Computed values

Formula  Method  Interatomic distance between the central indium atom and the bromine atom of the ligand [angstrom]  q(In) of the central atom, IAO [e]  net atomic charge of the central indium atom by Bader partitioning [e]
gaseous InBr  PBE0-D3(BJ)  2.560  0.40  0.64